| Crystal | Space group | Functional | Remark | CsGaCl3–CsGaBr3 mixing energy (P-1 endmembers as reference) [meV/atom] |
|---|---|---|---|---|
| Cs2Ga2Br3Cl3 | P1 | HSE | doubtful: it includes the strain energy of another functional's geometry | -0.142 |